Computed values

Ba2 Ga1 Nb1 O6 in Fm$\bar{3}$m | evGW0 | calculated E$_{gap}$ 5.37 eV
Be2 N2 Sr1 in I4/mcm | evGW0 from r2SCAN | E$_g$^dir (evGW₀) 3.90 eV
Cs2(SH)(SeH) in Pm | r2SCAN+rVV10 | ρ 3.37 g/cm3 | E$_{hull}$ (compound itself excluded from the hull) 41 meV per atom | crystal binding energy relative to isolated atoms 2.89 eV atom⁻¹
Hf1 O3 Tl2 in P2$_1$/m | r²SCAN | average surface energy γ$_{avg}$ of the Wulff particle 0.26 J/m^2 | Wulff area fraction of the main facet family 41 % | flatness of the equilibrium crystal shape 1.27 | elongation of the equilibrium crystal habit 1.97 | ΔE$_f$ (5 nm particle) -2.123 eV atom⁻¹
N6 Sr3 Ti2 Zr1 in Pmmn, (001) surface | RPBE | RPBE ΔE$_{ads}$(*C) 2.89 eV
NaCu2Si2 in I4/mmm, (102) surface | r²SCAN | specific surface energy 0.82 J/m^2
Cu1 O32 Sc7 Y8 in Cm | r²SCAN | magnetic moment 0.00 Bohr magnetons per atom
Fe2 Mn6 V7 in P2/m | r²SCAN (remark: the magnetic order is undecided) | magnetic moment 0.57 Bohr magnetons per atom